Computed values

crystal	symmetry	method	static permittivity that screens a point charge
K3PS4	Pnma	r2SCAN meta-GGA	7.5
ScAsTe	Pnma	r2SCAN meta-GGA	34.3
sulvanite-type Cu3VTe4	P-43m	r2SCAN+rVV10	11.4
Ba2HfS4	I4/mmm	r2SCAN+rVV10	27.2
Ba5SrO6	C2/m	DFT (PBEsol)	77.3
ordered AlSb0.5P0.5	I-42d	r2SCAN meta-GGA	10.9
Sr2Hf3S8	C2/m	r2SCAN meta-GGA	16.9
K2ZnTe2	Ibam	r2SCAN+rVV10	7.8
K2TeBr2Cl4	P21/c	r2SCAN+rVV10	7.1
K2HfSe3	C2/m	r2SCAN+rVV10	13.3
TiSi2O6	C2/c	r2SCAN meta-GGA	8.8
Cs2Sn2O3	I213	r2SCAN meta-GGA	8.4
Sr2SnSe4	Ama2	r2SCAN+rVV10	11.5
Cs2AuPS4	Pbcm	r2SCAN meta-GGA	7.2
tetraarsenic trisulfide (As4S3)	Pnma	r2SCAN+D3	6.1
KBaVS4	Pnma	r2SCAN+rVV10	11.4
Zn3BeTe4	P-43m	r2SCAN+rVV10	9.8
ZnBe2S3	Cmc21	r2SCAN+rVV10	7.7
Sr2Ti3O8	C2/m	r2SCAN meta-GGA	53.5
LiBiS2	R-3m	r2SCAN+rVV10	90.0
Ca2Sb2S5	P21/c	r2SCAN+rVV10	14.9
chalcopyrite GaAlAs2	I-42d	r2SCAN meta-GGA	11.7
Ca3MgTe4	Cmmm	r2SCAN+rVV10	14.5
ordered MgSe0.2S0.8	I4/mmm	r2SCAN meta-GGA	15.8